First-principles data

Ca3SrNb2O9 (P-3m1, #164) by HSE (remark: doubtful) -> hole effective mass (harmonic mean over directions) 1.797 m_0
VReP2 (P-3m1) by GGA-PBEsol -> volume 13 Å3/atom
Ti3GaAl2 (Cmmm, #65) by HSE12s -> volume 16 Å3/atom
Hf5In (P4/mmm, #123) by LDA -> N(E) within ~0.2 eV of E_F 1.181 states/eV per atom
gamma-magnesium orthogermanate by HSE -> minimum optical phonon frequency ω_min at the Γ point (imaginary modes negative) 211.3 cm-1
B2Al4P5As (P3m1, #156) by N12 -> volume 17 Å3/atom
MgAgAl (Cmcm, #63) by GGA-PBEsol -> intrinsic resistivity at 300 K 11 μΩ-cm
CdCo2P2 (I4/mmm, #139) by r²SCAN -> calculated E_gap 0.0 eV